DFT results

At the r²SCAN+rVV10 level, the band of the Si-C stretch of CH3 bonded to Si (mixed with the skeletal bend at Si bonded to C and three N; the higher in wavenumber of 2 such; one mode per cell) at the reacting site after the step N-H* + SiMe2(NMe2)2 → N-SiMe(NMe2)2* + CH4 on β-phase Si3N4 (0001) surface with areal densities of 6.0 NH2/nm² and 6.0 NH/nm² (slab model with a cell area of 1.5 nm²) (remark: the product may have lower forms) shows an average bond length for the stretching mode of 1.871 Å, an interatomic force constant along the bond axis, from the Cartesian Hessian of 14.3 eV/Å² and a contribution of the assigned motion to the band of 27 %.
According to rev-vdW-DF2, the band of the antisymmetric Si-H stretch of SiH2 bonded to I and O (one mode per cell) at the reacting site after the step O-H* + SiH2I2 → O-SiH2I* + HI on alpha-cristobalite SiO2 (101) surface carrying 4.9 × 10¹⁴ single silanols/cm² (slab model with a cell area of 1.6 nm²) (remark: the product may have lower forms) has an average bond length for the stretching mode of 1.483 Å.